Computed values

Compound; Space group; Method; Result
CrTeSe4; P2/m; r²SCAN+rVV10; "field gradient Vzz (Cr) 0.72 ×10²¹ V/m²; field gradient's asymmetry (Cr) 0.38; quadrupole coupling size (Cr) 2.60 MHz; highest NQR line (Cr) 1.33 MHz; field gradient Vzz (Te) 6.00 ×10²¹ V/m²; field gradient's asymmetry (Te) 0.45"
Y3Ir2In; P4/mmm; r²SCAN; "field gradient Vzz (In) -10.3 ×10²¹ V/m²; field gradient's asymmetry (In) 0.00; quadrupole coupling size (In) 193 MHz; highest NQR line (In) 32.1 MHz"
ordered BaMg2In1.5Ga0.5; P-4m2; r²SCAN; "field gradient Vzz (Ba) 2.94 ×10²¹ V/m²; field gradient's asymmetry (Ba) 0.20; quadrupole coupling size (Ba) 16.8 MHz; highest NQR line (Ba) 8.43 MHz; field gradient Vzz (Ga) -6.11 ×10²¹ V/m²; field gradient's asymmetry (Ga) 0.00"
CaCoF4; I41/a; r²SCAN+U; "field gradient Vzz (Ca) -0.29 ×10²¹ V/m²; field gradient's asymmetry (Ca) 0.00; quadrupole coupling size (Ca) 0.285 MHz; highest NQR line (Ca) 0.061 MHz; field gradient Vzz (Co) 2.07 ×10²¹ V/m²; field gradient's asymmetry (Co) 0.00"